{"formula": "VIr2Rh", "sg": "P4/mmm, tetragonal", "xc": "r2SCAN+rVV10", "density of states within about 0.4 eV of the Fermi energy [states/eV per atom]": 0.593}